First-principles data

RPBE//r²SCAN+rVV10 predicts that the reaction O-Mn(C5H5)* + N2H4 → O-Mn(NHNH2)* + CpH (co-reactant's ligand exchange; following O-H* + MnCp2 → O-Mn(C5H5)* + CpH; the grafted Mn is bonded to one O and one OH of the surface) on OH-terminated α-cristobalite SiO2(101), 4.9 single SiOH/nm² (1.63 nm² slab cell) (remark: not checked against measurements; the reference surface isn't in its lowest form) has an adsorption energy before reaction (negative if bound) of -0.28 eV and a reaction energy (from the separated reactants to the separated products, at the best site found) of 0.61 eV.